Simulation summary

Within B3LYP-D4/C-PCM with no outer waters, [SeO(OH)<sub>2</sub>] in aqueous solution (trigonal pyramid, spin singlet) is found to have a length of the terminal Se–oxo bond of 1.632 angstrom, a min. bond length (Se-OH) of 1.802 angstrom and a longest Se–OH bond of 1.809 angstrom.